Simulation summary

With DFT (r2SCAN), we obtain for a neutral vanadium-on-Ti antisite (6-fold site) in C2Ti3V (P63/mmc) (cell size N_atoms = 48) a mean outward relaxation of the nearest neighbours around the defect of -0.040 Å. With DFT (r2SCAN), we obtain for a neutral Nb vacancy in Nb2VSi2 (P4/mbm) (30-atom cell) a mean outward relaxation of the nearest neighbours around the defect of -0.160 Å and a maximum host-atom displacement of 0.244 Å. With DFT (r2SCAN), we obtain for a neutral Al vacancy in In3AlN4 (Pmm2) (32-atom cell) a mean outward relaxation of the nearest neighbours around the defect of 0.391 Å and a maximum host-atom displacement of 0.483 Å. Calculations on a neutral Si vacancy in TaVSi2As2 (P4mm) (24-atom cell) with DFT (r2SCAN) yield a mean outward relaxation of the nearest neighbours around the defect of -0.019 Å and a maximum host-atom displacement of 0.086 Å.